Simulation summary

Formula, Symmetry, Case, Method, Lowest zone-center optical phonon frequency (negative if imaginary) [cm-1]
TaCr2, Fd-3m, +2.25% biaxial strain in the (111) plane, optB88-vdW, 138.1
ordered Mg0.2Cd0.4Zn0.4S, Imm2, "biaxial ε∥ = +1%, (001) plane", HSE06, 48.16